- titanite-type CaSi2O5: DFT (PBE) elastic shear modulus 76.3 GPa, elastic modulus (E) 198 GPa
- Cs2Te2 (space group Pbam): r2SCAN+rVV10 elastic shear modulus 10 GPa, elastic modulus (E) 25 GPa
- Au2Ti4N3 (space group P-3m1): DFT (r2SCAN) elastic shear modulus 87.9 GPa, elastic modulus (E) 231 GPa
- Ir4GeSi3 (space group Pm): DFT (r2SCAN) elastic shear modulus 70 GPa, elastic modulus (E) 188 GPa
- NbWB (space group Cmcm): DFT (PBE) elastic shear modulus 170.7 GPa, elastic modulus (E) 426 GPa
- KCdP (space group P4/nmm): r2SCAN+rVV10 elastic shear modulus 20 GPa, elastic modulus (E) 50 GPa
- TlAuSe (space group P63/mmc): r2SCAN+rVV10 elastic shear modulus 15 GPa, elastic modulus (E) 41 GPa
- Ti3SnB4 (space group R-3m): DFT (r2SCAN) elastic shear modulus 111 GPa, elastic modulus (E) 277 GPa
- Ni4CuAl3 (space group Im-3m): DFT (PBE) elastic shear modulus 50.2 GPa, elastic modulus (E) 137 GPa
- Ce5Fe2B6 (space group R-3m): DFT (PBE) elastic shear modulus 86 GPa, elastic modulus (E) 208 GPa
- RbGdHgS3 (space group Cmcm): DFT (r2SCAN) elastic shear modulus 16 GPa, elastic modulus (E) 40 GPa
- ZrOsInGa4 (space group P4/mmm): DFT (r2SCAN) elastic shear modulus 47 GPa, elastic modulus (E) 124 GPa
- tetragonal WSi2 (space group I4/mmm): DFT (PBE) elastic shear modulus 189.6 GPa, elastic modulus (E) 441 GPa; vs observed: shear modulus 204 GPa, Young's modulus 468 GPa
- Ta3MoB4 (space group Pmm2): DFT (r2SCAN) elastic shear modulus 217.3 GPa, elastic modulus (E) 527 GPa
- WSi4ON6 (space group P-6m2): r2SCAN+rVV10 elastic shear modulus 78 GPa, elastic modulus (E) 193 GPa
- Cs2NiO2 (space group Immm), spin polarisation off: r2SCAN+rVV10 elastic shear modulus 29.8 GPa, elastic modulus (E) 77.5 GPa
- Ti2TcIn (space group Fm-3m): DFT (r2SCAN) elastic shear modulus 49 GPa, elastic modulus (E) 133 GPa
- β-YF3: DFT (r2SCAN) elastic shear modulus 55 GPa, elastic modulus (E) 145 GPa
- V3BeN (space group Cmcm): DFT (r2SCAN) elastic shear modulus 141 GPa, elastic modulus (E) 351 GPa
- Ta2ReTc (space group Fm-3m): DFT (PBEsol) elastic shear modulus 145 GPa, elastic modulus (E) 372 GPa
- Sc2ClF5 (space group Amm2): r2SCAN+rVV10 elastic shear modulus 17 GPa, elastic modulus (E) 42 GPa
- LiCo(CO3)2 (space group P-31c), spin polarisation off: DFT (r2SCAN) elastic shear modulus 54 GPa, elastic modulus (E) 135 GPa
- NiAlCrO4 (space group Imma): r2SCAN+U elastic shear modulus 103 GPa, elastic modulus (E) 267 GPa
- TbRhIn5 (space group P4/mmm): DFT (PBE) elastic shear modulus 34.1 GPa, elastic modulus (E) 88 GPa